When the 8-formula-unit BaTiO3 perovskite supercell with 2 Bi substituted for Ba and 2 Sc for Ti (one quasi-random cell, stress-free, space group Cm) is calculated with PBEsol (remark: not checked against measurements), the calculated electronic band gap is 2.5 eV.

When the 8-formula-unit SrTiO3 perovskite supercell with 2 Na substituted for Sr and 2 Nb for Ti (one quasi-random cell, stress-free, space group P1) is calculated with DD-PBE0 on r2SCAN+rVV10 geometries (remark: not checked against measurements; functionals give different space groups), the calculated electronic band gap is 3.5 eV.

We ran HSE06 on r2SCAN+rVV10 geometries on antipolar orthorhombic (Pbca) HfO2 doped with 12.5 cat.% La, charge-compensated by oxygen vacancies on 3.12% of the O sites (clamped to the polar phase's (001) plane at 0% biaxial strain, in its own lowest orientation, one quasi-random Hf28La4O62 cell) (remark: not checked against measurements) and found that its calculated electronic band gap (counting any defect levels) is 5.4 eV.

We ran HSE06 on r2SCAN+rVV10 geometries on Mg-Ti co-doped h-BN-like GaN (16.7% Mg, 16.7% Ti of cation sites), constrained to be planar (clamped to the wurtzite phase's (0001) plane at -2% biaxial strain, one quasi-random Ga32Mg8Ti8N48 cell) (remark: this method missed its lab check) and found that its calculated electronic band gap (counting any defect levels) is 2.4 eV.

We ran PBEsol on an α-In2Se3-type monolayer of AlInSSe2 (Se-Al-S-In-Se from the bottom) (relaxed from a polar start, fourfold metal below and sixfold above) (remark: not checked against measurements) and found that its calculated electronic band gap is 1.1 eV.

We ran HSE06 on r2SCAN+rVV10 geometries on a bilayer of GaSe-type GaInSe2 (Se-In-Ga-Se from the bottom) on ZrSe2 in AbC BaaB stacking (sites lettered from the bottom, anions in capitals, strained to a common lattice) (remark: not checked against measurements) and found that its calculated electronic band gap is 1.3 eV.

When non-polar orthorhombic (Pbcn) HfO2 with Be on 3.12% of the cation sites and compensating vacancies on 1.56% of the O sites (clamped to the polar phase's (001) plane at 0% biaxial strain, in its own lowest orientation, one quasi-random Hf31BeO63 cell) is calculated with HSE06 on r2SCAN+rVV10 geometries (remark: not checked against measurements), the calculated electronic band gap (counting any defect levels) is 5.8 eV.

We ran HSE06 on r2SCAN+rVV10 geometries on polar Pca2₁ ZrO2 with cation-site fractions of 3.12% Ge and 3.12% Ce (stress-free, one quasi-random Zr30GeCeO64 cell) (remark: not checked against measurements) and found that its calculated electronic band gap (counting any defect levels) is 4.0 eV.

When polar orthorhombic (Pca21) Hf0.5Zr0.5O2 with Gd on 12.5% of the cation sites and F on 6.25% of the anion sites (stress-free, one quasi-random Hf14Zr14Gd4O60F4 cell, uniform polarization reversal through the tetragonal structure) is calculated with HSE06 on r2SCAN+rVV10 geometries (remark: the tetragonal structure is distorted; 4f levels left out), the calculated electronic band gap (at the transition state) is 5.8 eV.

We ran HSE06 on r2SCAN+rVV10 geometries on antipolar orthorhombic (Pbca) Hf0.5Zr0.5O2 with uncompensated vacancies on 3.12% of the O sites (clamped to the polar phase's (111) plane at 0% biaxial strain, in its own lowest orientation, one quasi-random Hf16Zr16O62 cell) (remark: not checked against measurements) and found that its calculated electronic band gap (counting any defect levels) is 2.4 eV.

We ran HSE06 on r2SCAN+rVV10 geometries on layered hexagonal (held flat) AlN with Mg on 25% of the cation sites and Zr on 25% of the cation sites, with the dopants filling whole columns along c (stress-free, Al24Mg12Zr12N48 cell) (remark: this method missed its lab check) and found that its calculated electronic band gap (counting any defect levels) is 2.7 eV.

When 16-formula-unit rock-salt MgO supercell with 1 Ga_Mg and 1 Li_Mg (lowest arrangement found, stress-free, space group I4/mmm) is calculated with HSE06 on r2SCAN+rVV10 geometries (remark: not checked against measurements), the calculated electronic band gap is 6.4 eV.

When layered hexagonal (held flat) Zn0.67Mg0.33O with Be on 4.17% of the cation sites (stress-free, one quasi-random Zn30Mg16Be2O48 cell) is calculated with r2SCAN (remark: the same calculation in HSE06 missed its lab check), the calculated electronic band gap (counting any defect levels) is 2.1 eV.

We ran HSE06 on r2SCAN+rVV10 geometries on the polar Pca2₁ phase of Hf0.5Zr0.5O2 with 6.25 cat.% Ca and compensating vacancies on 3.12% of O sites ((111) film at 0% biaxial strain, one quasi-random Hf15Zr15Ca2O62 cell, uniform polarization reversal with oxygen crossing the cation planes, through Pbcm) and found that its calculated electronic band gap (at the transition state) is 4.8 eV.

When a bilayer of MoSiGeN4 (N-Si-N-Mo-N-Ge-N from the bottom) on MoSi2N4 in AbBcBbA CbBaBbC stacking (sites lettered from the bottom, anions in capitals, strained to a common lattice) is calculated with rev-vdW-DF2 (remark: not checked against measurements), the calculated electronic band gap is 1.5 eV.

When an anatase-based superlattice with TiO2 and GeO2 layers parallel to the (001) plane (2 and 1 cation planes in turn, stress-free, space group C2/c) is calculated with DD-PBE0 on r2SCAN+rVV10 geometries (remark: not checked against measurements), the calculated electronic band gap is 3.8 eV.

We ran HSE06 on r2SCAN+rVV10 geometries on Mg-Ti co-doped h-BN-like GaN (8.33% Mg, 8.33% Ti of cation sites), constrained to be planar (clamped to the wurtzite phase's (0001) plane at -2% biaxial strain, one quasi-random Ga40Mg4Ti4N48 cell) (remark: this method missed its lab check) and found that its calculated electronic band gap (counting any defect levels) is 3.2 eV.

When wurtzite AlN with Be on 25% of the cation sites and Ge on 25% of the cation sites (stress-free, one quasi-random Al24Be12Ge12N48 cell, uniform polarization reversal through the layered hexagonal structure) is calculated with HSE06 on r2SCAN+rVV10 geometries, the calculated electronic band gap (at the transition state) is 2.3 eV.

When lanthanum and vanadium co-doped ZrO2, antipolar orthorhombic phase (Pbca), at 6.25% and 6.25% of cation sites, respectively (stress-free, one quasi-random Zr28La2V2O64 cell) is calculated with r2SCAN+rVV10 (remark: not checked against measurements), the calculated electronic band gap (counting any defect levels) is 1.9 eV.

When a bilayer of SnSSe (S-Sn-Se from the bottom) on PtSe2 in AbC AcB stacking (sites lettered from the bottom, anions in capitals, strained to a common lattice) is calculated with r2SCAN+rVV10 (remark: not checked against measurements), the calculated electronic band gap is 0.5 eV.

We ran HSE06 on r2SCAN+rVV10 geometries on the 8-formula-unit SrTiO3 perovskite supercell with 1 Ca substituted for Sr and 1 Hf for Ti (one quasi-random cell, stress-free, space group P1) (remark: not checked against measurements) and found that its calculated electronic band gap is 3.7 eV.

When the 8-formula-unit BaTiO3 perovskite supercell with 1 In substituted for Ti and 1 F for O (lowest arrangement found, stress-free, space group P1) is calculated with DD-PBE0 on r2SCAN+rVV10 geometries (remark: not checked against measurements), the calculated electronic band gap is 4.0 eV.

We ran r2SCAN on ZrO2 (monoclinic, P21/c) with anion-site fractions of 1.56% N and 1.56% Cl (stress-free, Zr32O62NCl cell) (remark: not checked against measurements) and found that its calculated electronic band gap (counting any defect levels) is 4.0 eV.

When antipolar orthorhombic (Pbca) Hf0.5Zr0.5O2 doped with 18.8 cat.% Tb, charge-compensated by oxygen vacancies on 4.69% of the O sites (stress-free, one quasi-random Hf13Zr13Tb6O61 cell) is calculated with r2SCAN+rVV10 (remark: not checked against measurements; the antipolar phase is strongly distorted; a more distorted form of the stress-free antipolar phase is lower; 4f levels left out), the calculated electronic band gap (counting any defect levels) is 4.3 eV.

We ran HSE06 on r2SCAN+rVV10 geometries on monolayer ZrSe2 on a polar monolayer of α-In2Se3-type Al2Se3 (1×1 on 1×1 cells, the polar layer strained to fit, the polar layer's dipole away from ZrSe2, which lies on its sixfold side) (remark: not checked against measurements) and found that its calculated electronic band gap is 1.2 eV.